DFT (PBEsol) run on CrPt2Ni2 in C2/m (remark: not the ground state) finished: frequency of the lowest Γ-point optical mode (negative values denote imaginary frequencies) = 140.4 cm-1
DFT (PBEsol) run on Hf3Fe2Ni in P4/mmm, uniaxial strain ∥ [100]: +1% finished: frequency of the lowest Γ-point optical mode (negative values denote imaginary frequencies) = 61.54 cm-1
DFT (PBEsol) run on Sc2PdGa3 in P3m1 finished: frequency of the lowest Γ-point optical mode (negative values denote imaginary frequencies) = 105.5 cm-1
DFT (PBEsol) run on SnIrF6 in R-3 finished: frequency of the lowest Γ-point optical mode (negative values denote imaginary frequencies) = 98.97 cm-1
HISS run on LiRuF6 in R-3 finished: frequency of the lowest Γ-point optical mode (negative values denote imaginary frequencies) = 54.94 cm-1
HSE06 hybrid DFT run on Sc2Co3Ga in R-3m, under an applied pressure of 2.5 GPa finished: frequency of the lowest Γ-point optical mode (negative values denote imaginary frequencies) = 98.17 cm-1
MACE-MPA-0 (machine-learned potential) run on ScNbO4 in Cmc21 finished: frequency of the lowest Γ-point optical mode (negative values denote imaginary frequencies) = 50.73 cm-1
DFT (PBEsol) run on Li3H2F in Immm finished: frequency of the lowest Γ-point optical mode (negative values denote imaginary frequencies) = 273.4 cm-1, average ε∞ = 3.159, direction-averaged n(0) = 1.777
HSE06 hybrid DFT run on RuCuZnSn in F-43m (remark: doubtful: differences from other cells or methods may come from unequal k-meshes, smearings or other settings) finished: frequency of the lowest Γ-point optical mode (negative values denote imaginary frequencies) = 117.0 cm-1
PET-OMat-S (machine-learned potential) run on PtCoNi2Si2 in P4mm finished: frequency of the lowest Γ-point optical mode (negative values denote imaginary frequencies) = 101.4 cm-1
r2SCAN meta-GGA run on TeO2 in C2 (remark: doubtful: it relaxed to a cell whose proportions differ from the given one's by over 8%) finished: frequency of the lowest Γ-point optical mode (negative values denote imaginary frequencies) = 106.1 cm-1
rVV10 run on SiSe2 in Ibam, under an applied pressure of 4 GPa finished: frequency of the lowest Γ-point optical mode (negative values denote imaginary frequencies) = 84.35 cm-1
PET-OMAD-S (machine-learned potential) run on BaAgZnIn in R3m finished: frequency of the lowest Γ-point optical mode (negative values denote imaginary frequencies) = 62.13 cm-1
DFT (PBEsol) run on Cs2SiClBr5 in I4mm finished: frequency of the lowest Γ-point optical mode (negative values denote imaginary frequencies) = 38.31 cm-1, average ε∞ = 3.322, direction-averaged n(0) = 1.823
DFT (PBEsol) run on NaMoTl2F6 in Fm-3m, -1% equibiaxial strain in (111) finished: frequency of the lowest Γ-point optical mode (negative values denote imaginary frequencies) = -39.02 cm-1
HSE06 hybrid DFT run on RbAuH2I4 in I222, same cell size and shape as RbAgH2I4 finished: frequency of the lowest Γ-point optical mode (negative values denote imaginary frequencies) = -106.2 cm-1
DFT (PBEsol) run on Ru, ε = +3% along [0001], all other strain components zero finished: frequency of the lowest Γ-point optical mode (negative values denote imaginary frequencies) = 183.9 cm-1
DFT (PBEsol) run on CdTe, uniaxial strain ∥ [110]: +3% finished: frequency of the lowest Γ-point optical mode (negative values denote imaginary frequencies) = 137.0 cm-1
r2SCAN meta-GGA run on Y3AlN4 in R3m finished: frequency of the lowest Γ-point optical mode (negative values denote imaginary frequencies) = 50.08 cm-1, average ε∞ = 6.000, direction-averaged n(0) = 2.450, linear birefringence (e-ray index minus o-ray index) = -0.134
PET-OMat-S (machine-learned potential) run on AuSnBi in F-43m finished: frequency of the lowest Γ-point optical mode (negative values denote imaginary frequencies) = 83.79 cm-1
r2SCAN meta-GGA run on hexagonal MoP finished: frequency of the lowest Γ-point optical mode (negative values denote imaginary frequencies) = 398.8 cm-1, phonon-limited basal-plane resistivity at 300 K = 12.47 micro-ohm cm, 300 K lattice-scattering resistivity along c = 9.163 micro-ohm cm, λep = 0.280, electron mean free path (EMFP) at 300 K = 10.63 nm
rev-vdW-DF2 run on BiSeI in C2/m finished: frequency of the lowest Γ-point optical mode (negative values denote imaginary frequencies) = 36.48 cm-1
r²SCAN+D3(BJ)-ATM run on Li5VO5 in C2/m finished: frequency of the lowest Γ-point optical mode (negative values denote imaginary frequencies) = -415.0 cm-1, average ε∞ = 4.768, direction-averaged n(0) = 2.183
rVV10 run on MgAcSiBr in R-3m, on the lattice of MgAcGeBr finished: frequency of the lowest Γ-point optical mode (negative values denote imaginary frequencies) = 35.98 cm-1